Calculated properties

[LDA] Y2O3 [R-3c], neutral H interstitial, 30-atom cell: net spin moment of the cell = 1 μB, largest spin moment on one atom = 0.350 μB
[LDA] TaRuO₄ (100) [Cmmm], 6.4 Å slab: work function = 5.14 eV
[GGA-PBEsol] Al3PAs2 [P3m1], neutral Li interstitial, 24-atom cell, from the pure elements: formation energy = 0.24 eV
[r²SCAN+rVV10] antimony trisulfide [C2/m], Br-on-S substitution (Br_{S}) (3-fold site), site fraction 1/18: net spin moment of the cell = 1 μB, largest spin moment on one atom = 0.235 μB
[PBE+D3(BJ)] SnPt₄Se₁₀ [C2/m]: density of states within about 0.4 eV of the Fermi level = 0.227 states/eV per atom
[r²SCAN+D3(BJ)] InGa₃S₄ [P3m1], P-on-S substitution (P_{S}) (site 2 of 4), site fraction 1/16: substitution energy = 1.91 eV
[MACE-MPA-0+D3(BJ) (machine-learned potential)] CdZnSiO₄ [I2₁2₁2₁]: volume = 12.8 Å³ per atom
[GGA-PBEsol] Nb5Se2S2 [C2/m], (001) surface, 20.8 Å film: work function = 3.57 eV
[LDA] rock-salt zirconium nitride: density of states within about 0.4 eV of the Fermi level = 0.307 states/eV per atom
[r²SCAN] Zr2TaC [P63/mmc], neutral Ta interstitial, 32-atom cell: density of states within about 0.4 eV of the Fermi level = 0.618 states/eV per atom
[GGA-PBEsol] Ti₃Mo₃C₂N₄ [P3m1], O-on-N substitution (O_{N}) (site 1 of 4), O doping level: 25%: density of states within about 0.4 eV of the Fermi level = 0.500 states/eV per atom
[GGA-PBEsol] Mg₅Zn₂Se₇ [Immm]: formation energy = -1.01 eV per atom
[GGA-PBEsol] Si₅C [P3m1]: theoretical band gap = 0.00 eV
[r²SCAN+D4] Mg₂CdZn₂O₅ [Cm]: theoretical widest gap near the Fermi level = 1.597 eV, theoretical gap between filled and empty levels = 1.597 eV
[rev-vdW-DF2] NbWS₃Te [P3m1], ε_biaxial = +0.8%, strain plane (0001) in the ordered-cell basis: lattice constant a = 3.338 Å, lattice constant c = 12.53 Å
[PET-OMat-S+D3(BJ) (machine-learned potential)] InGaSb₂ [P4̄m2], neutral Ga vacancy (V_{Ga}) (site 1 of 2), 24-atom supercell, elemental reference states: formation energy = 1.96 eV